Computed values

compound, space group, system, theory, result
tetragonal InFe2CuSe4, No. 121, temp. 300 K, r²SCAN, frequency below which heat is carried in 100 nm grains (50%) 46 cm-1; frequency below which heat is carried in 100 nm grains (90%) 97 cm-1
rhombohedral ordered W0.25Mo0.75, No. 166, -, r²SCAN, electron phonon coupling lambda 0.37; three lowest branches share of lambda 23 %; superconducting temperature 0.23 K; superconducting temperature anisotropic 0.36 K; superconducting temperature by McMillan's formula 0.26 K; superconducting temperature by Allen and Dynes formula 0.26 K